At the DFT-HSE06 level, Ga_Co in AlCo₄Sc (F-43m) (1/16 substitution) (remark: doubtful: the cells may be in different spin or electronic states, so their differences needn't come from the stated change) shows a DOS within ~0.4 eV of EF of 0.277 states/eV per atom, a spin polarization near EF of 17.46 %, a cell spin magnetic moment of 24.01 μ_B and a largest local magnetic moment (spin contribution) of 1.910 μ_B.